Simulation summary

crystal & space group & system & functional & remark & result \\
\hline
monoclinic Ge₂STe & Cm, No. 8 & (010) slab, thickness t = 4.0 Å & PBEsol & doubtful: it includes the strain energy of another functional's geometry & surface energy per unit area 0.33 J/m² \\
monoclinic Sc₃In₂N₅ & C2/m, No. 12 & - & PBE0+D3(BJ) & - & calculated lowest direct bandgap 3.359 eV \\
orthorhombic ScInN₂ & Pmm2, No. 25 & substitutional carbon impurity at the nitrogen site (C_N) (site 5 of 6), dopant: C, 8.33% & PBE0 & - & calculated HOMO-LUMO gap 0.000 eV \\
rhombohedral PdCoOSe & R3m, No. 160 & (112̄0) slab, thickness t = 6.3 Å & PBE & - & average DOS within approximately ±0.2 eV of the Fermi level 0.601 states/eV per atom \\